Calculated properties

Calculations on Fe substituting for Mo (next to 7 Mo, 6 Nb and 1 V) in NbVMo3 (C2/c) (1 in 18) with r2SCAN+rVV10 (remark: doubtful: it includes the strain energy of another functional's geometry) yield a ΔE_sub of 1.27 eV.
Calculations on Lu substituting for Pt in A15 Nb3Pt (Pm-3n) (1 in 8) with AM05 (remark: doubtful: it includes the strain energy of another functional's geometry) yield a ΔE_sub of 2.93 eV.